First-principles data

Crystal, System, Method, Remark, Result
HCOOH* dissociation to CHOH* and O* on the Ru(0001) surface with 1.3 preadsorbed EtCp ligands per nm², lateral cell area: 1.59 nm², rev-vdW-DF2, this method missed its lab check on clean surfaces' barriers, transition-state energy relative to the adsorbed reactant 0.58 eV
reaction MoCp(NO)* → Mo(NO)* + (Cp)* on Mo(110), -, rev-vdW-DF2, "this method missed its lab check; the path may rise further; only an estimate, as no saddle converged", transition-state energy relative to the adsorbed reactant 1.02 eV
reaction Ir(acac)(CO)2* → Ir(acac)(CO)* + CO* on Si-terminated IrSi(011) (axes b < a < c), acac: acetylacetonate, RPBE//rev-vdW-DF2, the saddle has no imaginary mode on a rigid slab, transition-state energy relative to the adsorbed reactant 0.10 eV; transition-state energy relative to the gas-phase reactant -0.57 eV
the reaction cod* → cyclo[CH2CH2CHCHCH2CHCHCH]* + H* on Rh(111), "cod: 1,5-cyclooctadiene", r2SCAN+rVV10//rev-vdW-DF2, the same calculation in rev-vdW-DF2 missed its lab check; the slab's lower magnetic state isn't used, transition-state energy relative to the adsorbed reactant 0.22 eV; transition-state energy relative to the gas-phase reactant -2.35 eV
SiH2I2* → SiH2I* + I* on the Si-terminated C54-TiSi2(111) surface, -, r2SCAN+rVV10//rev-vdW-DF2, the same calculation in rev-vdW-DF2 missed its lab check; a pose with a barely broken bond is lower; it probably has a faster way to split, transition-state energy relative to the adsorbed reactant 0.41 eV
Cl loss from SiClN(C(CH3)(NCH3))(CH3)* to give SiN(C(CH3)(NCH3))(CH3)* + Cl* on the Ni-terminated (100) facet of δ-Ni2Si (axis order b < a < c), -, RPBE//rev-vdW-DF2, the surface itself rearranges, transition-state energy relative to the adsorbed reactant 0.13 eV
*Al(C2H5)F → *Al(C2H5) + *F on the Al/Ni-terminated NiAl(110) facet, -, optB88-vdW//rev-vdW-DF2, the same calculation in rev-vdW-DF2 missed its lab check; the top lies below the separated reactants or products, transition-state energy relative to the adsorbed reactant 0.70 eV
"CCCC(a) → CCC(a) + C(a), Al3Sc(111), Al/Sc termination", -, rev-vdW-DF2, this method missed its lab check, transition-state energy relative to the adsorbed reactant 1.40 eV
the reaction SiHI2* → SiHI* + I* on Ni/Si-terminated NiSi(111), -, RPBE//rev-vdW-DF2, -, transition-state energy relative to the adsorbed reactant 0.15 eV
surface dissociation step P2(ad) → 2 P(ad) on iridium(211), -, RPBE//rev-vdW-DF2, a pose with a barely broken bond is lower, transition-state energy relative to the adsorbed reactant 0.02 eV
SiCl2SiCl3* → SiCl3* + SiCl2* on Si-terminated CoSi2(111), -, rev-vdW-DF2, this method missed its lab check, transition-state energy relative to the adsorbed reactant 0.52 eV
CH3CH2CH2(a) → CH3CHCH2(a) + H(a) on the Si-terminated (112) face of the tetragonal polymorph of MoSi2, -, RPBE//rev-vdW-DF2, "the barrier may be too low, as DFT didn't follow the whole path", transition-state energy relative to the adsorbed reactant 1.89 eV